Calculated properties

We ran PBEsol on the Ca-Mg compound Ca4Mg in P-42_1c and found that its bulk modulus is 19 GPa.

We ran r2SCAN on a H(i) (q = 0) center in rock salt lanthanum monosulfide (supercell size: 32 atoms) and found that its density of states within about 0.4 eV of the Fermi level is 0.514 states/eV per atom.

We ran r2SCAN+rVV10 on the (0001) facet of V-Co compound VCo3 in R-3m (19.9 Å slab) (remark: doubtful: it includes the strain energy of another functional's geometry) and found that its surface energy is 2.0 J/m².

When ordered HfTe0.5Se2.5 in Pm is calculated with HSE06+D3(BJ) (remark: doubtful), the calculated band gap is 0.7 eV.

When a Ru(Rh) (q = 0) center in Ru-Rh compound Ru2Rh in P-3m1 (supercell size: 54 atoms) is calculated with r2SCAN, the density of states within about 0.4 eV of the Fermi level is 0.973 states/eV per atom.

We ran PET-MAD-S 1.6 (machine-learned potential) on a neutral N vacancy in Ca2AgN in Cmcm (32-atom cell, from the pure elements) and found that its defect formation energy is 2.1 eV.

We ran HSE06 on a P(N) (q = 0) center (site 3 of 4) in CaP2N4 in Cc (28-atom host supercell, chemical potentials taken from the elemental phases) (remark: doubtful: it includes the strain energy of another functional's geometry) and found that its defect formation energy is 4.2 eV.

We ran WC on the (001) facet of potassium thallium bromide (K2TlBr3) in Immm (13.9 Å slab) (remark: doubtful: it includes the strain energy of another functional's geometry) and found that its surface energy is 0.2 J/m².

When CaNi2Ga in P63/mmc is calculated with PBEsol, the density of states within about 0.4 eV of the Fermi level is 0.613 states/eV per atom.

When W substituting for Sc in ScHCl in R-3m (1 in 8) is calculated with SG4 (remark: doubtful: it includes the strain energy of another functional's geometry), the substitution energy is 5.2 eV.

We ran PET-OMat-S+D3(BJ) (machine-learned potential) on a 2D form of AuGaBrI3 in P1 (1L nanosheet) and found that its cleavage energy is 0.2 J/m².

We ran PBEsol on ordered MgS0.5Te0.5 in R3m and found that its volume is 28 Å³ per atom.

We ran HSE12 on Ti2ZrCo3 in P4/mmm and found that its calculated band gap is 0.0 eV.

When the (001) surface of Au8CuIn2 in Immm (11.8 Å film) is calculated with HSE06, the calculated band gap is 0.0 eV.

We ran PBEsol on the Rh-Pt-Cu compound RhPtCu4 in P4/mmm and found that its elastic constant C33 is 205.1 GPa, its elastic constant C44 is 122.4 GPa, its Poisson's ratio (Hill average) is 0.354, its longitudinal speed of sound in a polycrystal is 4.830 km/s, its transverse speed of sound in a polycrystal is 2.296 km/s and its elastic Debye temperature is 332.2 K.

When a (100)-oriented CaCu2GeS4 surface in I-42m (11.6 Å slab) is calculated with PBEsol, the electron affinity is 3.7 eV.